First-principles data

Calculations on an adlayer of ZrCp on Si-terminated ZrSi2(021) (axes c < a < b) (1.53 nm² cell) with rev-vdW-DF2 yield a work function Φ at 0.7 nm⁻² of 4.57 eV, an average QTAIM (Bader) charge per adsorbate at 0.7 nm⁻² of 0.94 e, a work function Φ at 1.3 nm⁻² of 4.35 eV, an average QTAIM (Bader) charge per adsorbate at 1.3 nm⁻² of 0.91 e, a work function Φ at 2.0 nm⁻² of 4.18 eV and an average QTAIM (Bader) charge per adsorbate at 2.0 nm⁻² of 0.87 e.

With harmonic transition-state theory on rev-vdW-DF2, we obtain for C2* → 2 C* on the Ni/Si-terminated NiSi(111) surface (remark: this method missed its lab check on barriers) a log10 of the forward rate coefficient in s⁻¹ at 200 °C of -7.2, a log10 of the forward rate coefficient in s⁻¹ at 300 °C of -3.6 and a log10 of the forward rate coefficient in s⁻¹ at 400 °C of -1.1.

Calculations on Sn₃Ba₅ (I4/mcm) (r2SCAN structure) with LAK (remark: its Fermi surface is small, so slight doping could change this greatly) yield a ρ₀λ product along a (constant mean free path approximation) of 142 ×10⁻¹⁶ Ω m², a ρλ along the c axis at constant λ of 432 ×10⁻¹⁶ Ω m² and a ratio λ/⟨σ⟩ of mean free path to direction-averaged conductivity (constant λ) of 183 ×10⁻¹⁶ Ω m².

Calculations on an In atom (bonded to 5 O at 2.08 to 2.22 Å) in amorphous In-Ga-Zn oxide (In:Ga:Zn = 3:1:2) (defect-free, quenched sample 7) with LAK on r²SCAN geometries (remark: such values missed their lab check, which had only other elements; a learned potential made the glass) yield a ¹¹⁵In nuclear quadrupole coupling constant (C_Q) of 117 MHz.

With CCSD(T)//PBE0-D3(BJ), we obtain for the gas-phase reaction IrO2 → Ir + O2 (remark: not checked against measurements; spin-orbit coupling is treated only roughly; the program warned about an electronic state) a reaction enthalpy Δ_rH at T = 298 K of 486.9 kJ/mol.

Calculations on MoO2Cl2 adsorbed on a full inhibitor layer of CF3COOH (bound by CF3COOH → C2O2F3* + ½ H2; 5.6 per nm²), less one molecule per cell, on bare TiN(100) (1.78 nm² cell, gas at 10 Pa) with transition-state theory on rev-vdW-DF2//r²SCAN+rVV10 (remark: not checked against measurements; with estimated vibrations) yield a log₁₀ of the equilibrium fractional surface coverage of the undissociated molecule at 400 °C, reactions excluded of -5.8.

With r²SCAN + a Boltzmann size-effect model, we obtain for ZrSi2-type hafnium disilicide ((101) top surface, current along [10-1], single crystal with fully diffuse surfaces) (remark: not checked against measurements; its bulk resistivity comes from a calculation that missed its lab check) a resistivity of a 5 nm wide square wire at 295 K of 39.1 micro-ohm cm, a resistivity of a 10 nm wide square wire at 295 K of 26.0 micro-ohm cm and a resistivity of a 20 nm wide square wire at 295 K of 19.3 micro-ohm cm.

Calculations on O-site N in rutile tin dioxide (charge -1, atom: Sn with 1 N at 2.01 Å and 5 O at 2.09 to 2.10 Å, 2.0 Å from the defect) with PBEsol ΔSCF on r²SCAN geometries (remark: such values missed their lab check, which had only other elements) yield a Sn 3d core-level shift relative to the perfect crystal of -0.81 eV.

Calculations on monoclinic (P21/c) ZrO2 with Y on 12.5% of the cation sites, Si on 6.25% of the cation sites and compensating vacancies on 3.12% of the O sites (stress-free, one quasi-random Zr26Y4Si2O62 cell) with GGA-PBEsol (remark: not checked against measurements; the monoclinic phase is strongly distorted) yield a short lattice constant of the pseudocubic cell of 5.182 angstrom, a median of the three pseudocubic lattice parameters of 5.186 angstrom and a length of the longest pseudocubic cell edge of 5.358 angstrom.

With transition-state theory on HSE06-D3(BJ)//r²SCAN+rVV10, we obtain for the reaction N-H* + SiH3Cl → N-SiH3* + HCl on a-Si₂N₂O (NH₂: 1.7 nm⁻², OH: 3.4 nm⁻², NH: 3.4 nm⁻²) (1.18 nm² cell, gas at 10 Pa) (remark: r2SCAN+rVV10 missed its lab check on sticking probabilities; its edge-sharing tetrahedra may be unusually reactive; one patch of a glass that a learned potential made; the saddle may be that of another motion; the slab has a lower form) a base-10 logarithm of the unimolecular rate constant from the adsorbed state in s⁻¹ at 250 °C of 5.3.

Calculations on an H atom (neighbours In at 1.76 Å (which has 4 O), Zn at 2.10 Å (4 O); nearest O at 2.50 and 2.60 Å) at interstitial H (charge -1; as H on metal; nearest metals In at 1.8 Å, Zn at 2.1 Å, In at 2.8 Å, Ga at 3.1 Å and Zn at 3.3 Å) in amorphous InGaZnO4 (cooled at 270 K/ps) with r²SCAN (remark: such values missed their lab check, which had only other elements; a learned potential made the glass; usually not the lowest form at this charge; includes a lasting rearrangement of the glass) yield a ²H C_Q of 0.063 MHz and an asymmetry parameter of the nuclear quadrupole interaction of 0.09.

Calculations on the reaction PH3(g) → PH2* + H* (dissociative adsorption) at the two atoms of one dimer (bare Si and bare Si) on otherwise H-passivated Si(001)-2×1 surface (2.36 nm² cell) with HSE06-D3(BJ)//r²SCAN+rVV10 with a CCSD(T) cluster correction (remark: not checked against measurements) yield an adsorption energy before reaction (negative if bound) of -1.03 eV and an E_rxn (product vs. separated reactants) of -2.47 eV.

With r²SCAN, we obtain for an O atom (bonded to 2 In and 2 Zn at 2.01 to 2.17 Å) in amorphous In-Ga-Zn oxide (In:Ga:Zn = 5:1:6) (defect-free, quenched sample 1) (remark: such values missed their lab check; a learned potential made the glass) an oxygen-17 quadrupolar coupling C_Q of 2.82 MHz and an asymmetry parameter of the nuclear quadrupole interaction of 0.13.

Calculations on the gas-phase EI fragmentation InFCl₂ + e⁻ → [InCl₂]⁺ + F + 2e⁻ with ωB97M-V//ωB97X-D3(BJ) (remark: not checked against measurements) yield a reaction threshold energy from thermochemistry at 0 K of 12.58 eV.

Calculations on the gas-phase dissociation GeHEt3⁺ → GeEt3 + H⁺ with ωB97M-V//ωB97X-D3(BJ) (remark: not checked against measurements) yield a D(0 K) of 8.46 eV.

With rev-vdW-DF2, we obtain for the band of the antisymmetric N-C stretch of CH3 bonded to N (mixed with the rock of CH3 bonded to C; rock of CH3 bonded to N; one mode per cell) at the reacting site after the step O-H* + Mo(NtBu)2(NMe2)2 → O-Mo(NtBu)2(NMe2)* + HNMe2 on hydroxylated (101) face of α-cristobalite SiO₂ with 4.9 OH nm⁻² present as single silanols (1.6 nm² cell) (remark: not checked against measurements; the product may have lower forms) an infrared intensity per cell for polarization perpendicular to the surface of 0.8 km/mol.